Computed values

chalcopyrite AgGaSe2 (I-42d, No. 122), element: Ag by r2SCAN, harmonic -> 1D u_rms(Ag) at 298 K (r2SCAN) 0.182 Å